{"compound": "Cu3Pd2PtO6", "space_group": "Pmmm, orthorhombic", "system": "temperature: 300", "method": "Boltzmann equation in PET-OMat, on a structure that the potential relaxed and DFT didn't", "MLIP-BTE ⟨κ_lat⟩ at 300 K [W/mK]": 27.25, "MLIP-BTE lattice thermal conductivity κL in the best-conducting direction at 300 K [W/mK]": 35.58, "smallest principal value of the MLIP-based BTE lattice thermal conductivity tensor at 300 K [W/mK]": 22.05, "ratio of κL along the most conductive direction to that along the least conductive at 300 K (Boltzmann transport, ML interatomic potential)": 1.61, "mean lattice contribution to the thermal conductivity at 300 K with all elements monoisotopic (Boltzmann equation, machine-learnt potential) [W/mK]": 28.52, "mean relative phonon linewidth at 300 K (BTE, machine-learning potential) [%]": 0.93}
{"compound": "BaWNF5", "space_group": "P2_1, monoclinic", "method": "HSE06", "computed direct band gap [eV]": 4.47, "computed fundamental gap including spin–orbit effects [eV]": 4.41, "density [g/cc]": 5.28}
{"compound": "MnCoGa2", "space_group": "P2_1/c, monoclinic", "method": "r2SCAN", "ΔHf [eV per atom]": -0.20}
{"compound": "Rb2Tl2HgMn5Te8", "space_group": "P2_12_12, orthorhombic", "method": "r²SCAN+rVV10", "remark": "the magnetic order is undecided", "net magnetic moment μ [μB per atom]": 0.28}
{"compound": "LaCeAl2O6", "space_group": "R32, rhombohedral", "method": "r2SCAN", "density [g/cc]": 6.58, "cohesive energy [eV per atom]": 6.80}
{"compound": "PbLa2Te4", "space_group": "I-42d", "method": "optB86b-vdW", "net magnetic moment μ [μB per atom]": 0.00}
{"compound": "Li2ZnGa", "space_group": "F-43m", "method": "r2SCAN", "elastic shear modulus [GPa]": 39, "modulus of elasticity in tension [GPa]": 94}
{"compound": "digallium triselenide (Ga2Se3)", "space_group": "P3_1, trigonal", "method": "r2SCAN", "r2SCAN-calculated ε_inf": 6.87, "expt.": "Ga2Se3 (phase not stated): electronic permittivity 8.9"}
{"compound": "DySBr", "space_group": "Pmmn, orthorhombic", "method": "r²SCAN+rVV10 with independent particles and HSE06's gap, at long wavelengths", "static birefringence Δn (IPA)": 0.116, "independent-particle refractive index in the long-wavelength limit": 2.12}
{"compound": "yttrium monocarbide (YC)", "space_group": "C2/m, monoclinic", "method": "r2SCAN", "net magnetic moment μ [μB per atom]": 0.00}
{"compound": "Ba4Sr7GaSb9", "space_group": "Iba2, orthorhombic", "method": "r²SCAN+rVV10", "net magnetic moment μ [μB per atom]": 0.00}
{"compound": "MgTe2", "space_group": "Pnnm", "method": "r2SCAN", "bulk modulus [GPa]": 40}
{"compound": "ZrSnO4", "space_group": "Cmmm, orthorhombic", "method": "HSEsol", "computed electronic band gap [eV]": 4.00}
{"compound": "Cs4HgCdSn2", "space_group": "P-1, triclinic", "system": "(111) surface plane", "method": "r²SCAN+rVV10", "surface energy σ [J/m^2]": 0.31}
{"compound": "anatase-type SnO2", "space_group": "I41/amd", "system": "(100) surface", "method": "r2SCAN", "surface energy σ [J/m^2]": 1.20}
{"compound": "Ruddlesden–Popper Sr3V2O7", "method": "r²SCAN+U", "remark": "the magnetic order is undecided", "largest atomic magnetic moment [μ_B]": 0.75, "μ0M [T]": 0.00}
{"compound": "Zn4B6O13", "space_group": "I-43m", "method": "TASK", "excess of the minimum direct energy gap over Eg (DFT, TASK functional) [eV]": 0.14}
{"compound": "As2TeO8", "space_group": "C2/m, monoclinic", "method": "vdW-DF3-opt2", "ΔHf [eV per atom]": -0.91}
{"compound": "ZrNb9", "space_group": "P4/m, tetragonal", "method": "r2SCAN", "net magnetic moment μ [μB per atom]": 0.00}
{"compound": "CaGa3AlThN6", "space_group": "P1, triclinic", "method": "PBEsol", "bulk modulus [GPa]": 152}
{"compound": "cinnabar mercuric telluride", "space_group": "P3_121, trigonal", "system": "(10-12) surface plane", "method": "r²SCAN+rVV10", "surface energy σ [J/m^2]": 0.32}
{"compound": "Mg2Hf6CN7", "space_group": "Fm-3m, cubic", "method": "r2SCAN", "net magnetic moment μ [μB per atom]": 0.00}
{"compound": "CsBiUO6", "space_group": "Imma, orthorhombic", "method": "the learned potential PET-OMATPES, at its own relaxed structure and not DFT's", "MLIP-relaxed volume [Å³/atom]": 18.79, "E_f (MLIP energies, MLIP-relaxed geometries) [eV per atom]": -2.211, "formation energy with respect to competing phases, with relaxations and energies from the same ML interatomic potential [meV per atom]": 28}
{"compound": "BeAlAsTe", "space_group": "P6_3mc, hexagonal", "system": "(11-20) surface plane", "method": "r2SCAN", "surface energy σ [J/m^2]": 0.62}
{"compound": "SrLaSn2SiP3S12", "space_group": "P1, triclinic", "method": "HSE06", "computed direct band gap [eV]": 3.14, "computed fundamental gap including spin–orbit effects [eV]": 3.02}
{"compound": "CoIr2SeS3", "space_group": "R-3m, rhombohedral", "method": "HSE06", "computed electronic band gap [eV]": 1.32}
{"compound": "Sc3BeB3S", "space_group": "P3m1, trigonal", "system": "(0001) surface plane", "method": "r2SCAN", "surface energy σ [J/m^2]": 1.60}
{"compound": "hexagonal nickel(II) telluride", "method": "r2SCAN", "root mean square Fermi velocity [10⁵ m/s]": 5.06, "plasma frequency for light polarized along a [eV]": 4.67, "b-axis plasma energy ħω_p [eV]": 4.67, "ωp (E ∥ c) [eV]": 4.96}
{"compound": "LiVRuSi", "space_group": "F-43m, cubic", "method": "r2SCAN", "bulk modulus [GPa]": 191}
{"compound": "Y3Ni2B2N3", "space_group": "I4/mmm, tetragonal", "system": "spin-orbit: if heavy", "method": "anisotropic Eliashberg theory in r²SCAN", "anisotropic Eliashberg Tc (r2SCAN, with any spin-orbit correction) [K]": 1.6}
{"compound": "tin antimonide (SnSb)", "space_group": "P6_3/mmc, hexagonal", "method": "r2SCAN", "bulk modulus [GPa]": 56}
{"compound": "Sc2Ti3O9", "space_group": "Cmcm, orthorhombic", "method": "r2SCAN", "atomic volume [Å³/atom]": 12.1}